DFT results

At the HISS level, N_O in amorphous In-Ga oxide (In:Ga = 2:1) (O site, first coordination shell in the undefected structure: 2 Ga (1.85, 1.87 Å) + 1 In (2.30 Å)) (remark: a learned potential made the glass; not checked against measurements, and a related check on crystals missed; a single hole may be bound too weakly; one site in one model; may include the glass's own relaxation) shows an effective correlation energy U of 1.05 eV.
According to r2SCAN+rVV10, monoclinic (P21/c) Hf0.5Zr0.5O2 with Y on 18.8% of the cation sites and compensating vacancies on 4.69% of the O sites (stress-free, one quasi-random Hf13Zr13Y6O61 cell) has a mean Born effective charge of Y of 3.89 e, a mean Born effective charge of Hf of 5.11 e, a mean Born effective charge of Zr of 5.10 e and a mean Born effective charge of O of -2.56 e.
According to PBEsol on rescaled r2SCAN geometries, a free-standing 0.67 nm thick (111) film of Nb (Im-3m) (7 atomic layers, 300 K, current along [1-21]) (remark: not checked against measurements; functionals differ widely on its moments) has a ballistic conductance per width of 6.01 G₀/nm, a ballistic conductance per cross-sectional area of 0.702 ×10¹⁵ S/m², a ratio to the bulk's ballistic conductance per area of 0.365 and a ratio to the bulk's conductivity (at the same constant relaxation time) of 0.211.
At the r2SCAN+rVV10 level, oxygen adatom on a clean copper (111) surface (surface concentration 1.14E14 cm-2) (remark: this method missed its lab check) shows an adsorption energy (negative if bound) of -4.73 eV and an adsorption energy (against half a free O2 molecule) of -1.90 eV.
According to ωB97X-D3(BJ), the gas-phase addition Nb((CH3)3CN)(N(CH3)2)3 + SiH4 → NbH(SiH3NC(CH3)3)(N(CH3)2)3 has a reaction entropy at 298 K and 1 bar of -168.7 J/(mol K) and a zero-point contribution to the reaction enthalpy of 14.8 kJ/mol.
At the B3LYP-D4/C-PCM level, the second transition state in the aqueous cleavage of the Ge-H bond of Ge(SiH3)2(OH)-H (a cluster model of SiGe) by F⁻ (3 further explicit waters, etchant at 1 mol/L, associative path; at this point: Ge-H breaks and 2 H transfers) shows a Ge-H distance (bond to the leaving group) of 2.172 Å and a magnitude of the imaginary frequency of 771 cm-1.
According to DFT (r2SCAN), wurtzite AlN with P on 2.08% of the anion sites (stress-free, Al48PN47 cell, single domain) (remark: not checked against measurements) has an elastic constant C11 of 396 GPa, an elastic constant C12 of 135 GPa, an elastic constant C13 of 103 GPa, an elastic constant C33 of 374 GPa and an elastic constant C44 of 119 GPa.
According to PBEsol on r2SCAN geometries, the coherent twin boundary with (10-12) as the twin plane in titanium (Ti) (P63/mmc) (remark: not checked against measurements) has a fault energy of 337 mJ/m².